According to r²SCAN, Lu2Pt3Au3 (R-3m, No. 166) has a bulk elastic modulus of 165 GPa.

According to GGA-PBE, TmAu3 (P63/mmc, No. 194) has a bulk elastic modulus of 109 GPa.